DFT results

manganese tribromide [P-1]
functional: hybrid DFT (HSE06)
calculated E_gap: 1.42 eV

NbPdAu [I4mm]
functional: DFT (r2SCAN)
product of resistivity and electron mean free path along the least favourable axis: 11.0 ×10⁻¹⁶ Ω m²

LaCrZr2N4 [Cmcm]
functional: DFT (r2SCAN)
distance between the nearest chromium and nitrogen atoms: 1.89 angstrom
distance between the nearest zirconium and nitrogen atoms: 2.13 angstrom
distance between the nearest lanthanum and nitrogen atoms: 2.54 angstrom

C18H16O4S2 [P-1]
functional: r²SCAN+rVV10
energy above the hull (EAH): 241 meV atom⁻¹
cohesive energy Ec: 4.99 eV per atom
calculated density: 1.61 g/cm^3

LaPtBN [P4/nmm]
functional: DFT (r2SCAN)
Re εr at 633 nm wavelength: 1.6
imaginary part of the dielectric function at 633 nm: 5.5

C18H12F4I2N2 [P-1]
functional: r²SCAN+rVV10
single-crystal elastic constant C44: 13.6 GPa
single-crystal elastic constant C55: 11.2 GPa
single-crystal elastic constant C66: 25.3 GPa
single-crystal elastic constant C14: 10.5 GPa
single-crystal elastic constant C15: -9.3 GPa
single-crystal elastic constant C16: -15.7 GPa

La3InSe6 [Cmc21]
functional: r²SCAN+rVV10
number of electrons in occupied 5d states per La atom: 1.7
number of electrons in occupied 4f states per La atom: 0.2
lanthanum 4f band centre (filled states only, valence band top at zero): -1.04 eV
number of electrons in occupied 5s states per In atom: 1.0
indium 5s band centre (filled states only, valence band top at zero): -5.84 eV
number of electrons in occupied 5p states per In atom: 1.6

Ti2Mn4Ga3C3 [C2/c]
functional: DFT (r2SCAN)
average Bader charge of Ti: 1.54 e
average Bader charge of Mn: 0.79 e
average Bader charge of Ga: -0.51 e
average Bader charge of C: -1.58 e

LuIrH3 [Cmcm]
functional: DFT (r2SCAN)
L* (CIELAB colour): 74
a* value: -2
CIELAB b*: 11
chroma in the CIE L*a*b* colour space: 11

Eu(OH)At [Pnma]
functional: r²SCAN shifted to the HSE06 gap
static refractive index n(0): 2.03
electronic contribution to the dielectric constant: 4.10
n(589 nm): 2.13
zero-frequency electronic birefringence Δn(0): 0.045
refractive-index anisotropy at 589 nm: 0.057
lowest photon energy with direct absorption coefficient α_dir ≥ 1 μm⁻¹: 2.76 eV

C6H12Cl2HgN4O3 [P-1]
functional: r²SCAN+rVV10
avg. Bader vol. (Hg): 21.1 Å3
avg. Bader vol. (C): 6.3 Å3
avg. Bader vol. (O): 16.2 Å3
avg. Bader vol. (N): 14.5 Å3
avg. Bader vol. (H): 4.4 Å3
avg. Bader vol. (Cl): 32.5 Å3

tin(IV) iodide [P-43m]
functional: r²SCAN+rVV10
avg. Bader vol. (Sn): 22.2 Å3
avg. Bader vol. (I): 50.7 Å3